DFT results

dissociation of gas-phase CdO⁺ into Cd⁺ and O by ωB97M-V//ωB97X-D3(BJ) (remark: not checked against measurements) => dissociation energy D_0 1.22 eV
C (space group Fd-3m), Mg on C's site, charge 0, spin 1, about C3v symmetry, nucleus: C with 4 C at 1.48 to 1.56 Å, 1.48 Å from the atom with the most spin, mean of 3 alike by r²SCAN on HSE06 geometries => atomic spin population (Voronoi partitioning) 0.000 electrons
hydroxylated wurtzite ZnO(0001) (5.6 bridging OH/nm²), surface Zn atom (bonded to 4 O; 1.3 Å below the adsorbate-free surface's top heavy atom; one of 2 alike) beside the adsorbed product of the step O-ZnEt* + O3 → O-Zn(OOOEt)* (earlier: ZnEt2 binds at O-H and loses Et as C2H6), 0.92 nm⁻² coverage by r²SCAN on r²SCAN+rVV10 geometries (remark: the slab has an unscreened polarization field; the product may have lower forms) => atoms-in-molecules (AIM) charge on Zn in the ground state 1.27 e, Bader charge of Zn with the core hole (hole charge included) 1.81 e, difference between the highest and lowest initial-state Zn 2p3/2 shifts of like atoms 0.18 eV
bare W(110) surface, reaction HfCl4 → HfCl3* + Cl* at a full inhibitor layer of 1,3-diisopropylimidazol-2-ylidene (bound by IiPr → C9H15N2* + ½ H2; 1.3 per nm²), less one molecule per cell,, cell footprint 1.48 nm² by optB88-vdW//r²SCAN+rVV10 (remark: not checked against measurements) => ΔE_r for forming the adsorbed products from the non-interacting reactants -2.42 eV
AlN (space group P63mc), ordered alloy with In on 1 of 8 Al sites, wurtzite structure, neutral Al7InN8 cell of symmetry P3m1, in tension along [0001], other stresses relaxed by RPBE => true tensile stress at 1% strain 2.97 GPa, true tensile stress at 2.5% strain 7.53 GPa, true tensile stress at 5% strain 14.9 GPa, true tensile stress at 7.5% strain 21.7 GPa, true tensile stress at 10% strain 27.1 GPa, true tensile stress at 12.5% strain 29.9 GPa
gas-phase dissociative ionization e⁻ + SiF3(OtBu) → SiF3⁺ + OtBu + 2 e⁻ by r²SCAN-D4//ωB97X-D3(BJ) (remark: not checked against measurements) => E_th (thermochemical, 0 K) 14.44 eV
4-layer stack of InSe in AbbA CaaC AccA CaaC stacking, stacking notation starts at the bottom, capitals mark anions by r²SCAN+rVV10 (remark: not checked against measurements) => per-interface interlayer cohesive energy 14.84 meV/Å², potential step (top vacuum minus bottom vacuum) 0.6 mV, P_2D (out of plane, positive upward) 0.005 pC/m
H-terminated Si(110) (apart from the reaction site), band of the bend of GeH bonded to three Si (2 modes per cell) at the reacting site before the step Cl* + H* → HCl(g) (at two bonded surface atoms (Si-Cl and Ge-H)), cell covering 1.3 square nanometres by DFT (PBEsol) (remark: not checked against measurements; rough, from few k-points) => infrared band strength per cell, summed over the two in-plane axes 390 km/mol
amorphous TiO2, reaction Ti-O + H2 → Ti-H + H-O of one molecule with one Ti-O bond, at one 1.92 Å bond picked as typical, with the attacked Ti bonded to 6 O, and the leaving O to 3 Ti at angles of 97° and 155° to the bond, before the molecule comes by r²SCAN+rVV10 (remark: a learned potential made the glass) => Bader charge on the attacked Ti atom 2.31 e, QTAIM charge of the leaving O atom -1.18 e
single-layer GeS with the SnS-type structure, ε_zigzag = -2%, armchair axis fixed, relaxed from a polar configuration by DFT (PBEsol) (remark: not checked against measurements) => calculated band gap E_g 1.00 eV
gaseous Co(PF3)2, name: bis(trifluorophosphine)cobalt by binary-encounter-Bethe (BEB) theory on Hartree-Fock orbitals with an ωB97M-V threshold (remark: not checked against measurements; its ionization threshold is unsure; Hartree-Fock's electronic state may differ from DFT's) => total ionization cross section at an incident electron energy of 50 eV 10.1 Å², total ionization cross section at an incident electron energy of 70 eV 12.0 Å², total ionization cross section at an incident electron energy of 100 eV 12.9 Å², total ionization cross section at an incident electron energy of 200 eV 11.9 Å², total ionization cross section at an incident electron energy of 500 eV 8.06 Å², total ionization cross section at an incident electron energy of 1000 eV 5.19 Å²
Cu(100) at a terrace loading of 5.9 Cl/nm², etch step *CuCl + *Cl → CuCl2(g) (the Cu is an adatom, and takes Cl from the terrace), simulation cell with a 1.01 nm² cross-section parallel to the surface by r²SCAN+rVV10 (remark: not checked against measurements; the open-shell product is less sure) => ΔE_r for forming the separated products 3.40 eV, reaction energy of the product desorption step 3.66 eV